{"compound": "NaCl-type InTe", "method": "r2SCAN+rVV10", "density [g/cm³]": 6.79, "E_hull (compound itself excluded from the hull) [meV atom⁻¹]": 48, "crystal binding energy relative to isolated atoms [eV per atom]": 2.97, "Fermi-level density of states [per eV per atom]": 0.45, "expt.": "InTe (I4/mcm): density 6.29 g/cm³ (298 K)"}
{"compound": "Hf1 Os2 Si1", "space_group": "No. 225", "method": "r²SCAN", "magnetization M [μB/atom]": 0.00}
{"compound": "Al1 Os1 Re4 V3 W1", "space_group": "No. 139", "method": "r²SCAN", "bulk modulus K [GPa]": 303}
{"compound": "MnTi2O4", "space_group": "Pnnm", "system": "neutral O vacancy, O-rich", "method": "r²SCAN", "formation energy [eV]": 5.22}
{"compound": "MgAu2Ga", "space_group": "P63/mmc", "method": "r²SCAN", "enthalpy of formation [eV per atom]": -0.44}
{"compound": "Cu1 Na2 O8 S2", "space_group": "No. 12", "system": "(101̄) face", "method": "r2SCAN+U", "γ_surf [J/m²]": 0.29}
{"compound": "Al1 Be3 Cu1 Hg3 Te8", "space_group": "No. 81", "method": "r2SCAN+rVV10", "mean atomic volume [A^3/atom]": 27.6}
{"compound": "Cd29In2Se24S8", "space_group": "P-42m", "method": "r2SCAN+rVV10", "enthalpy of formation [eV per atom]": -0.72}
{"compound": "Sc7IrBr12", "space_group": "R-3", "method": "r2SCAN+rVV10", "bulk modulus K [GPa]": 27}
{"compound": "Ba8In5Ta5O27", "space_group": "P-3m1", "method": "r²SCAN", "density [g/cm³]": 7.82, "E_hull (compound itself excluded from the hull) [meV atom⁻¹]": 27, "crystal binding energy relative to isolated atoms [eV per atom]": 6.13}
{"compound": "Cu1 O5 Ta1 Ti1", "space_group": "No. 62", "method": "r²SCAN", "enthalpy of formation [eV per atom]": -2.62}
{"compound": "Cs1 F1 O5 Ta2", "space_group": "No. 119", "method": "r²SCAN", "enthalpy of formation [eV per atom]": -3.13}